Simulation summary

- Bi3SbO2Te4 (Cm): DFT-r2SCAN density 7.216 g/cm3, mean nearest-neighbor separation 2.517 Å, cell length a 16.57 Å, lattice parameter b 4.204 Å, lattice constant c 8.532 Å, lattice angle β of the conventional cell 90.64 °
- Hf2NbSe6 (R-3): vdW-DF-cx DOS within ~0.4 eV of E_F 0.438 states/eV per atom
- Ti2SnAsTe2 (P-4m2): rVV10 ΔH_f -0.4 eV per atom
- Mg2HfRh4In (P4/mmm): rVV10 volume 16 Å^3/atom
- LuPd2Ga2 (I4/mmm): OFR2 (remark: doubtful: it includes the strain energy of another functional's geometry) ΔH_f -0.7 eV per atom
- Ni1 Pt1 Y2 (#123): DFT-r2SCAN volume 20 Å^3/atom
- Hg1 S4 Sn2 Zn1 (#12): SevenNet-l3i5 (machine-learned potential) volume 24 Å^3/atom
- Al1 In5 N6 (#156): PET-OMAD-S (machine-learned potential) ΔH_f -0.2 eV per atom
- C3 Si1 Ta4 (#25): DFT-PBEsol Θ_D (elastic) 373.1 K
- IrAl (P4/mmm): OFR2 reflectance R at λ = 589 nm 45.68 %, 589 nm refractive index 2.890, imaginary part of the refractive index at 589 nm 2.479, 193 nm refractive index 2.598, imaginary part of the refractive index at 193 nm 1.347
- Cl1 Cu1 S2 (#20): SevenNet-0+D3(BJ) (machine-learned potential) volume 22 Å^3/atom
- Li1 Na1 Ni2 O4 (#2): WC (remark: doubtful) DOS within ~0.4 eV of E_F 0.434 states/eV per atom, DOS spin polarization near E_F 68.42 %, highest spin moment of any atom 1.194 Bohr magnetons